DFT results

Na3Sr2NpS6 (C2/m) was studied in r2SCAN+rVV10, where its net magnetic moment equals 0.00 μB per atom.
Within GW (G0W0@r2SCAN), aragonite-type strontium carbonate is found to have a calculated least direct gap of 8.24 eV, a quasiparticle weight at valence top of 0.81, a quasiparticle weight at conduction bottom of 0.85, a calculated band gap with spin-orbit coupling of 8.22 eV and a calculated least direct gap with spin-orbit coupling of 8.24 eV.
Within r2SCAN shifted to the HSE06 gap with spin–orbit coupling, cesium thallium fluoride (Cs₄TlF₅) (#79) is found to have a refractive index at long wavelengths of 1.62, an electronic permittivity of 2.63, a refractive index at 589 nm of 1.64, a birefringence at long wavelengths of 0.002, a birefringence at 589 nm of 0.002 and a Abbe number of 41.
Within DFT (r2SCAN), uranium iridium germanide (UIr₂Ge₂) (#129) is found to have a permittivity at 633 nm (ε1) of 0.83 and a permittivity at 633 nm (ε2) of 18.
SiH2Cl2 (Fdd2) was studied in r2SCAN+rVV10, where its hole mass (along c) equals 1.3 m_e, its hole mass (along b) equals 1.6 m_e and its hole mass (along a) equals 3.2 m_e.
Within r2SCAN+U, KMo(SO4)2 (P-3) is found to have an electron density of states mass of 11 m_e, an effective density of conduction states at 300 K of 8.9e+20 per cm³, a distance to the next conduction band of its spin of 0.00 eV, a distance to the conduction bottom of the other spin of 0.18 eV, a hole mass of 25 m_e and a hole density of states mass of 18 m_e.
Within r2SCAN+rVV10, C₄H₆AuClN₂ (#2) is found to have an energy above hull of 242 meV/atom, a cohesive energy of 4.39 eV/atom, a density of 3.33 g/cm³ and a formation energy with spin-orbit coupling of -0.129 eV/atom.
Ba6UO8 (Fm-3m) was studied in r2SCAN+U, where its electrons per atom (filled shells, Ba 5p) equals 5.8, its band centre from the Fermi level (filled shells, Ba 5p) equals -14.37 eV, its electrons per atom (filled shells, U 6d) equals 1.6, its band centre from the Fermi level (filled shells, U 6d) equals -5.58 eV, its electrons per atom (filled shells, U 5f) equals 2.6 and its band centre from the Fermi level (filled shells, U 5f) equals -3.25 eV.
Within r2SCAN+rVV10, neptunium telluride (Np₃Te₄) (#220) is found to have a mean Bader basin volume (Np) of 23.3 Å³ and a mean Bader basin volume (Te) of 35.2 Å³.
YAg₄Zn intermetallic (#12) was studied in DFT (r2SCAN), where its states at the Fermi level per eV per atom of its element (Y 4d) equals 0.92, its states at the Fermi level per eV per atom of its element (Ag 4d) equals 0.037 and its states at the Fermi level per eV per atom of its element (Zn 3d) equals 0.006.
cesium bismuth fluoride (Cs₃Bi₂F₉) (#150) was studied in hybrid DFT (HSE06), where its calculated least direct gap equals 5.95 eV, its calculated band gap with spin-orbit coupling equals 4.70 eV and its calculated least direct gap with spin-orbit coupling equals 4.77 eV.
Ti₄BCl₆ (#113) was studied in r2SCAN+U shifted to the HSE06 gap, where its refractive index at 589 nm (across c) equals 2.63 and its refractive index at 589 nm (along c) equals 2.17.